Calculated properties

Calculations on the surface reaction Al(dmap)(CH3)* -> Al(CH3)* + dmap* over the Al-terminated (100) surface of NiAl (dmap: 1-dimethylamino-2-propoxide) with harmonic transition-state theory on optB88-vdW//rev-vdW-DF2 (remark: the same calculation in rev-vdW-DF2 missed its lab check on barriers; the barrier may be far too high, as the path may not begin at the reactant's lowest pose; DFT didn't follow the whole path) yield a log₁₀ of the forward rate constant k_f (s⁻¹) at 200 °C of 7.5, a log₁₀ of the forward rate constant k_f (s⁻¹) at 300 °C of 8.5, a log₁₀ of the forward rate constant k_f (s⁻¹) at 400 °C of 9.1 and a log10(k_rev/s⁻¹) at 300 °C, per site at unit coverages of 3.4. Calculations on one Nb adatom on unsupported monolayer 1H-MoS2 with both S sites of one vertical column occupied by O with RPBE on r2SCAN+rVV10 geometries (remark: the same calculation in r2SCAN+rVV10 missed its lab check; a lower state that displaces an atom of the sheet isn't counted) yield an E_sheet + E_free atom − E_sheet+atom at the most stable site of 2.72 eV and an energy of the lowest-energy site referenced to the adatom on the pristine sheet of -0.56 eV. Calculations on an O atom (bonded to 3 Hf at 1.99 to 2.18 Å; 3.2 Å from the defect's centre; 6.3 Å into the amorphous HfO2 from the other interface) at an O vacancy (charge +2; 6.4 Å into the amorphous HfO2 from the interface) in a stack of a-HfO2/1L-WSe2 heterostructure with PBEsol ΔSCF on HSE06+D3(BJ) geometries (remark: atoms' shifts narrowly missed their lab check; one small model of the interface; includes a wider rearrangement of the stack; an unsure alignment; atoms move off their sites; the defect has rebonded away from its first site) yield an O 1s BE shift vs. the same atom without the defect of 0.48 eV, an initial-state contribution to the O 1s core-level shift relative to the same atom without the defect of 0.46 eV and a final-state contribution to the O 1s core-level shift relative to the same atom without the defect of 0.02 eV. With rev-vdW-DF2 with HSE06 band edges, we obtain for hafnium-site erbium (ErHf) in hafnon (HfSiO4) (Δμ_i = 0 for all elements, relative to the elemental phases) (remark: the guest's 4f shell is frozen; not checked against measurements) a midgap formation energy of 0.41 eV and an equilibrium charge state for a mid-gap Fermi level of -1 e. With r2SCAN+rVV10, we obtain for the etch step (*Cl)(*PCl)InCl2 → the surface without it + InCl3(g) (InCl3 leaving; once the site has reacted with 3 Cl2) on bare (110) facet of InP (1.47 nm² surface cell) a ZPE(separated products) − ZPE(reactants) of -0.03 eV. With rev-vdW-DF2, we obtain for SiF3 adsorbed on Si-terminated IrSi(011) (b < a < c) precovered with 15.3 Si nm⁻² (surface cell area 1.57 nm²) (remark: the surface itself rearranges; the layer is metastable) a nearest-neighbour distance from adsorbate Si to surface Si of 2.33 angstrom and a longest F–Si bond in the adsorbed species of 1.60 angstrom. Calculations on SiH3SiH2 adsorbed on Ru/Si-terminated CsCl-type RuSi(110) precovered with 3.1 PF3 per nm² (surface cell area 0.97 nm²) with RPBE//rev-vdW-DF2 (remark: the same calculation in rev-vdW-DF2 missed its lab check on clean surfaces; an adsorbate has partly split) yield a formation energy (reference species: SiH4(g), H2(g)) of -0.65 eV. Calculations on MoO2Cl2(ads) → MoOCl2(ads) + O(ads) on Mo(110) at a CO precoverage of 7.1 nm⁻² (surface cell area 1.12 nm²) with harmonic transition-state theory on rev-vdW-DF2 (remark: this method missed its lab check on clean surfaces' barriers; it may split as it lands; may be too fast, as any rise to the separated fragments isn't counted) yield a log₁₀ of the forward rate constant k_f (s⁻¹) at 200 °C of 8.5, a log₁₀ of the forward rate constant k_f (s⁻¹) at 300 °C of 9.3 and a log₁₀ of the forward rate constant k_f (s⁻¹) at 400 °C of 9.8. Calculations on a Ga atom (neighbours O at 1.81, 1.83, 1.86 and 1.91 Å; nearest metal Zn at 2.88 Å) in amorphous 1:3:6 indium-gallium-zinc oxide (pristine structure from quench run 5) with LAK ΔSCF on r2SCAN geometries (remark: not checked against measurements; a learned potential made the glass) yield a core-electron binding energy shift ΔCEBE of Ga 2p from the Ga mean in the defect-free film of 0.19 eV. With r2SCAN+rVV10, we obtain for a bilayer of WSSe (Se-W-S from the bottom) on WSSe (S-W-Se from the bottom) midway between AbA BcB and AbA CaC stacking (under a vertical pressure of 8 GPa, sites lettered from the bottom, anions in capitals) (remark: not checked against measurements) a GSFE (enthalpy) w.r.t. AbA BcB stacking of 54.79 meV per unit cell and a vertical distance between the nearest atomic planes of adjacent layers of 2.875 angstrom. With ωB97M-V//r2SCAN+rVV10, we obtain for the reaction Y(acac)2* + F* → YF(acac)2(g) at the added Y atom (originally bonded to 6 F) on YF3(010) with an extra YF3 formula unit (1.66 nm² surface cell) (remark: not checked against measurements) an etch product desorption energy of 2.72 eV. With LDA, we obtain for bilayer In2S3 in the α-In2Se3 structure, fourfold sides pointing away from the interface, on the sliding path from AbBcA BaCcB to AbBcA CbAaC stacking (at 1 GPa vertical pressure, sites listed from the bottom up, capitals for anions) (remark: not checked against measurements; a layer's own planes slip at some shifts, so it may keep its form only by symmetry; a change to the β form may be easier than sliding) a sliding activation barrier E_a of 34.66 meV per unit cell and an interlayer sliding barrier per unit area of 2.736 meV/Å². Calculations on gaseous AgCl(NH3) (name: amminechlorosilver) with binary-encounter-Bethe (BEB) theory on G0W0 levels//ωB97X-D3(BJ) (remark: not checked against measurements) yield a maximum total electron-impact ionization cross section of 13.4 Å² and an incident electron energy at maximum ionization cross section of 74 eV. Calculations on a Cl atom (bonded to W; Cl-W 2.31 Å) of intact adsorbed WCl6 on clean Ir(111) (adsorbed at a surface density of 0.98 × 10¹⁴ per cm²) with RPBE ΔSCF on r2SCAN+rVV10 geometries (remark: not checked against measurements; at best metastable, as a reacted form is lower) yield a ΔBE(Cl 2p3/2) vs. Cl bonded to W in WCl6(g) (adsorbate-free surface work function Φ added) of -2.29 eV. Calculations on K_i in amorphous TeO2 (q = 0, cell-to-cell mean) with PBEsol on r2SCAN geometries (remark: not checked against measurements; a learned potential made the glass; charge or spin leaves the guest in some cells; a lower path may be missing) yield a migration barrier over 10 Å from the lowest-energy site of 1.69 eV. Calculations on a Ti atom (bonded to 4 Cl, and to O of the surface) of intact adsorbed TiCl4 on hydroxylated anatase TiO2(001) surface (4.7 terminal OH/nm²) (adsorbed at a surface density of 0.78 × 10¹⁴ per cm²) with r2SCAN ΔSCF on r2SCAN+rVV10 geometries (remark: its lab check passed, but had no case like this; the real surface's full reconstruction is left out; a bond of the surface opens; less sure for a transition metal in a compound) yield a Ti 2p3/2 initial-state shift vs. the substrate line of -0.10 eV. With r2SCAN ΔSCF on r2SCAN+rVV10 geometries, we obtain for a surface Ga atom (bonded to 5 O, and to O of the adsorbate; 1.8 Å below the adsorbate-free surface's top heavy atom) beside the adsorbed product of the step O-GaMe2* + H2O → O-GaMe(OH)* + CH4 (earlier: GaMe3 binds at O-H and loses Me as CH4) on (010)-oriented β-Ga2O3 with a hydroxylated surface (terminal OH: 5.8 × 10¹⁴ cm⁻², bridging OH: 5.8 × 10¹⁴ cm⁻²) (adsorbed at a surface density of 0.73 × 10¹⁴ per cm²) (remark: its lab check passed, but had no case like this; the product may have lower forms) a ΔBE(Ga 2p3/2) vs. the substrate peak of -0.20 eV, a Ga 2p3/2 initial-state shift vs. the substrate line of -0.44 eV and a Ga 2p3/2 final-state shift vs. the substrate line of 0.24 eV. With PBEsol on HSE06 geometries, we obtain for a silicon–germanium defect pair (SiAl–GeAl) in alpha-Al2O3 (charge +1, spin 1/2, about C1 symmetry, nucleus: Al with 6 O at 1.84 to 2.00 Å, 3.43 Å from the atom with the most spin) (remark: this charge is never the stable one; the isotropic part lacks core polarization) an isotropic component of the aluminum-27 hyperfine interaction of 9.31 MHz and a ²⁷Al anisotropic hyperfine constant b (A∥ = a + 2b) of 0.95 MHz. Calculations on the band of the bend of OH bonded to Si (mixed with the Si-O stretch of OH bonded to Si; motion of the slab's own bonds; the higher in wavenumber of 2 such; one mode per cell) at the reacting site after the step Mo(CO)6 → Mo(CO)5* + CO on α-cristobalite SiO2(101) surface with 4.9 single silanol groups per nm² (cell area 1.6 nm²) with rev-vdW-DF2 (remark: not checked against measurements; the product may have lower forms) yield an I_IR per cell (E ⊥ surface) of 3.1 km/mol. With collision theory for hard spheres 5 Å across, we obtain for the gas-phase protolysis InF2I + HI → InFI2 + HF (remark: not checked against measurements; no saddle was found, and the real rate may be far lower) a log10 rate constant (upper bound, cm3 molecule-1 s-1, 100 °C, high-P limit) of -9.6, a log10 rate constant (upper bound, cm3 molecule-1 s-1, 200 °C, high-P limit) of -9.6, a log10 rate constant (upper bound, cm3 molecule-1 s-1, 300 °C, high-P limit) of -9.5 and a log10 rate constant (upper bound, cm3 molecule-1 s-1, 400 °C, high-P limit) of -9.5. Calculations on a wurtzite Al0.67Sc0.33N(0001) film sandwiched between two Pt(111) electrodes under short-circuit boundary conditions (8 cation monolayers, zigzag cation ordering, fcc Pt electrodes strained to the film's in-plane lattice, abrupt single-domain, electrode metal of the first plane at the top interface swapped for Al, P pointing from the top interface toward the bottom one) with RPBE on r2SCAN+rVV10 geometries (remark: the same calculation in HSE06 missed its lab check; an electrode reconstructed) yield a Schottky barrier for electrons Φ_Bn (P away from the contact) of 1.92 eV, an electron injection barrier at the electrode to which the polarization points of 1.96 eV, a Schottky barrier for holes Φ_Bp (P away from the contact) of 1.07 eV and a φ_Bp at the interface where P points from the film into the electrode of 1.03 eV. With HSE06, we obtain for Re on Zn's site in MgZnO2 [Pmc21] (an ordered alloy) (remark: spin-orbit coupling matters here, and is left out; less sure for a partly filled d or f shell; a charge may not be stable; the host's gap may be too narrow) a charge-state transition level (+4/+3) referenced to the VBM of 0.07 eV, a charge-state transition level (+4/+3) under the CBM of 3.80 eV, a charge-state transition level (+2/+1) referenced to the VBM of 3.24 eV, a charge-state transition level (+2/+1) under the CBM of 0.63 eV, a charge-state transition level (+1/0) referenced to the VBM of 3.34 eV and a charge-state transition level (+1/0) under the CBM of 0.52 eV. With HSE06 on r2SCAN+rVV10 geometries, we obtain for Zr-for-Hf substitution at the (010)-plane 180° ferroelectric domain wall in o-phase (Pca2_1) Hf0.5Zr0.5O2 (tetragonal pattern preserved, polar layers aligned, layered cation order alternating along c, ε = -1% biaxial ⊥ polar axis, q = 0, site (0, 0, 0) in the non-polar parent cell, 53 Å² of wall per defect) (remark: not checked against measurements) a defect–wall interaction energy, with attraction counted as positive of 0.021 eV and an abs(E_domain 1 − E_domain 2) of the defect of 0.001 eV. Calculations on an O atom (bonded to 1 In and 2 Ga at 1.82 to 2.14 Å) (the lower in coupling of 2 such) in amorphous oxide of In and Ga in the atomic ratio 1:5 (pristine structure from quench run 4) with LAK on r2SCAN geometries (remark: such values missed their lab check; a learned potential made the glass) yield a ¹⁷O quadrupolar coupling constant C_Q of 4.08 MHz.